First-principles data

- elemental silicon-I, defect pair of a silicon vacancy and a silicon vacancy (VSi–VSi), charge +1, spin 1/2, about C2h symmetry, nucleus: Si with 4 Si at 2.36 Å, 5.88 Å from the atom with the most spin, mean of 2 alike: DD-PBE0 on HSE06 geometries (remark: the ground state is unsure; not the lowest state that a search found; the isotropic part lacks core polarization) ²⁹Si a_iso -10.1 MHz, ²⁹Si dipolar hyperfine coupling T (A∥ = a_iso + 2T) -0.89 MHz
- 4H-carborundum, silicon self-interstitial (Siᵢ), 4H polytype, charge -1, spin 1/2, about C1 symmetry, nucleus: Si with 4 C at 1.83 to 1.90 Å, 2.76 Å from the atom with the most spin: r2SCAN on HSE06 geometries (remark: this charge is never the stable one; the isotropic part lacks core polarization) ²⁹Si a_iso -21.9 MHz, ²⁹Si dipolar hyperfine coupling T (A∥ = a_iso + 2T) -1.63 MHz
- β-trisilicon tetranitride (P6₃/m, hexagonal), interstitial titanium atom (Tiᵢ), charge +1, spin 3/2, about S6 symmetry, nucleus: Si with 4 N at 1.72 to 1.76 Å, 3.47 Å from the atom with the most spin, mean of 6 alike: DD-PBE0 on HSE06 geometries (remark: the isotropic part lacks core polarization) ²⁹Si a_iso -6.42 MHz, ²⁹Si dipolar hyperfine coupling T (A∥ = a_iso + 2T) -0.35 MHz